Computed values

amorphous In-Ga-Zn oxide (In:Ga:Zn = 1:3:6), In atom (bonded to 6 O at 2.05 to 2.60 Å), defect-free, quenched sample 5 / HSE06 on r2SCAN geometries (remark: such values missed their lab check, which had only other elements; a learned potential made the glass) / quadrupole coupling C_Q of ¹¹⁵In -353 MHz
rhombohedral TiBaO₃, substitutional selenium impurity at the oxygen site (Se_O) / r2SCAN / Bader charge of the Se atom (defect charge +4) 0.84 e / Bader charge of the Se atom (defect charge +2) -0.15 e / Bader charge of the Se atom (defect charge 0) -1.02 e
alpha-Al₂O₃, zirconium–germanium defect pair (Zr_Al–Ge_Al), charge -1, spin 1/2, about C3 symmetry, nucleus: Zr with 6 O at 2.01 to 2.18 Å, part of the defect, 2.68 Å from the atom with the most spin / PBEsol on HSE06 geometries / quadrupole coupling eQVzz/h of ⁹¹Zr -7.77 MHz / net spin on the atom (in its Voronoi cell) 0.192 electrons
the aqueous cleavage of the Sn-O bond of SnF3-OSi(OH)3 (a cluster model of a silicate of Sn) by OH⁻, 3 further explicit waters, etchant at 1 mol/L, hydrolysis / ωB97M-V/C-PCM//B3LYP-D4 (remark: this method missed its lab check; includes the metal's uptake of water; the metal may hold too few waters; forms with a further bridge, which can be much lower, were left out) / Gibbs energy of the reactant complex relative to the separated reactants (25 °C) -225.5 kJ/mol / Gibbs energy of the transition state relative to the separated reactants (Sn-O breaks, 25 °C) -174.0 kJ/mol / Gibbs energy of the product complex relative to the separated reactants (25 °C) -215.4 kJ/mol
clean TiN(100), ordered monolayer of the phosphonic acid C12H24F3O3P (R-PO(OH)2 → RPO3H* + ½ H2, R = 12,12,12-trifluorododecyl), 1-molecule cell, 3.74 molecules/nm² / rev-vdW-DF2 (remark: not checked against measurements) / reaction energy per molecule (from the uncoated surface and the gas, negative if favourable) -3.93 eV / reaction energy per area (from the uncoated surface and the gas, negative if favourable) -14.7 eV/nm² / work function of the uncoated surface 3.20 eV
a-SiOCN containing 11 at.% H (Si₄₀O₄₀N₁₈C₁₀H₁₄ cell), reaction Si-O + HCl → Si-Cl + H-O of one molecule with one Si-O bond, attack on the Si of one SiO4 unit, at a 1.63 Å bond selected for a low-lying TS and product, leaving O shared by 2 Si at an angle of 144° / transition-state theory on r2SCAN+rVV10 (remark: not checked against measurements; the glass is a bond-switching model; no tunnelling or back reaction) / log10 of the prefactor in s⁻¹ (including the zero-point term, 900 °C) 11.3
intact N₂ molecule in the interstitial space of amorphous In–Ga–Zn oxide (In/Ga/Zn = 1/1/2), void-adjacent site where it sits as molecular N₂ in charge state 0, neither N bonded to a metal, EF at the CBM, relative to N₂ gas / r2SCAN (remark: a learned potential made the glass; not checked against measurements; without dispersion; one site in one model) / formation energy (charge 0) 0.63 eV
the aqueous reaction H3PO4 + Si(OH)3(OGa(OH)2(H2O)) → P(O)(OH)2(OGa(OH)2(H2O)) + Si(OH)4, undissociated molecules at 1 mol/L in pure water, no explicit solvent / LC-ωPBE-D3(BJ)/SMD//B3LYP-D4 (remark: checked against only a few measurements) / Gibbs energy of reaction at 25 °C -26.1 kJ/mol